First-principles data

a-InGaZnO4 (cooling rate 3 K/ps), Ga atom (with a share of the trapped electrons; neighbours O at 1.90, 1.91 and 1.95 Å; nearest metal In at 2.73 Å; 2.55 Å from the defect) at an O vacancy holding one H (charge -1; as H on metal; the missing O was bonded to 3 Ga; nearest metals Ga at 1.9 Å, Ga at 2.4 Å, Ga at 2.5 Å, Ga at 2.7 Å and Zn at 3.4 Å) / HSE06 on r²SCAN geometries (remark: such values missed their lab check; a learned potential made the glass; it may ionize in a larger cell; metals trap two of the electrons, and in HSE06 such forms are almost never as stable as charge +1; the sign means little, as η is near 1) / quadrupole coupling C_Q of ⁷¹Ga: 15.7 MHz / field-gradient asymmetry η: 0.93
amorphous InGaZnO_x (In/Ga/Zn molar ratio 1/3/2), Ga atom (bonded to 4 O at 1.79 to 1.93 Å), defect-free, melt-quenched sample 2 / DFT-r2SCAN (remark: such values missed their lab check; a learned potential made the glass) / quadrupole coupling C_Q of ⁷¹Ga: -22.2 MHz / field-gradient asymmetry η: 0.69
amorphous InGaZnO_x (In/Ga/Zn molar ratio 1/1/2), Ga atom (bonded to 4 O; 3.74 Å from the defect) at interstitial H (charge -1; as H on metal; nearest metals Ga at 1.6 Å, Zn at 2.1 Å, Ga at 2.6 Å, Zn at 2.7 Å and Ga at 3.1 Å) / HSE06 on r²SCAN geometries (remark: such values missed their lab check; a learned potential made the glass; usually not the lowest form at this charge) / quadrupole coupling C_Q of ⁷¹Ga: 14.6 MHz
amorphous In-Ga-Zn oxide (In:Ga:Zn = 2:1:1), Ga atom (bonded to 5 O at 1.89 to 1.96 Å), defect-free, quenched sample 2 / DFT-r2SCAN (remark: such values missed their lab check; a learned potential made the glass) / quadrupole coupling C_Q of ⁷¹Ga: 12.8 MHz / field-gradient asymmetry η: 0.50
amorphous InGaZnO_x (In/Ga/Zn molar ratio 2/2/1), Ga atom (bonded to 4 O at 1.81 to 1.87 Å) (the higher in coupling of 2 such), defect-free, melt-quenched sample 8 / LAK on r²SCAN geometries (remark: such values missed their lab check; a learned potential made the glass) / quadrupole coupling C_Q of ⁷¹Ga: 16.9 MHz
amorphous Ga2O3, Ga atom (bonded to 5 O at 1.80 to 2.22 Å), defect-free, quenched sample 4 / HSE06 on r²SCAN geometries (remark: such values missed their lab check; a learned potential made the glass) / quadrupole coupling C_Q of ⁷¹Ga: -30.4 MHz
amorphous oxide of In and Ga in the atomic ratio 1:5, Ga atom (bonded to 5 O at 1.85 to 2.27 Å), defect-free, melt-quenched sample 1 / LAK on r²SCAN geometries (remark: such values missed their lab check; a learned potential made the glass) / quadrupole coupling C_Q of ⁷¹Ga: 13.8 MHz
amorphous InGaZnO_x (In/Ga/Zn molar ratio 2/1/2), Ga atom (bonded to 4 O; 3.22 Å from the defect) at interstitial H (charge -1; as a hydroxyl; nearest metals Zn at 2.4 Å, Zn at 2.4 Å, Zn at 2.6 Å, In at 2.9 Å and In at 3.0 Å) / HSE06 on r²SCAN geometries (remark: such values missed their lab check; a learned potential made the glass; it may ionize in a larger cell; metals trap two of the electrons, and in HSE06 such forms are almost never as stable as charge +1; includes a lasting rearrangement of the glass) / quadrupole coupling C_Q of ⁷¹Ga: -22.2 MHz
amorphous oxide of In and Ga in the atomic ratio 2:1, Ga atom (bonded to 5 O at 1.83 to 2.05 Å), defect-free, melt-quenched sample 1 / LAK on r²SCAN geometries (remark: such values missed their lab check; a learned potential made the glass; the sign means little, as η is near 1) / quadrupole coupling C_Q of ⁷¹Ga: 13.3 MHz
amorphous InGaZnO_x (In/Ga/Zn molar ratio 1/3/6), Ga atom (with a share of the trapped electrons; neighbours O at 1.83, 1.83 and 1.93 Å; nearest metal Zn at 2.64 Å; 1.58 Å from the defect) at an O vacancy (charge 0; the missing O was bonded to 1 Ga and 3 Zn; nearest metals Ga at 1.6 Å, Zn at 1.6 Å, Zn at 1.9 Å, Zn at 2.5 Å and Zn at 3.3 Å) / LAK on r²SCAN geometries (remark: such values missed their lab check; a learned potential made the glass) / quadrupole coupling C_Q of ⁷¹Ga: 17.2 MHz / field-gradient asymmetry η: 0.58